{"compound": "monoclinic Mn3Cm2Sb3O14", "space_group": "C2/m", "method": "r²SCAN+U", "E_hull [meV atom⁻¹]": 13, "density [g/cm³]": 7.62, "total magnetization [μB per formula unit]": 8, "spin-orbit-corrected formation energy per atom [eV atom⁻¹]": -2.279}
{"compound": "orthorhombic Ti5Al3", "space_group": "Cmmm", "method": "r²SCAN", "plasma frequency [eV]": 2.41, "Fermi-surface rms average of vF [×10⁵ m/s]": 2.32, "ρ0 × λ [×10⁻¹⁶ Ω m²]": 20.9, "minimum plasma energy ħω_p [eV]": 2.13, "largest intraband plasma frequency [eV]": 2.59, "product of bulk resistivity and mean free path (ρ0λ) along the optimal axis [×10⁻¹⁶ Ω m²]": 18.3}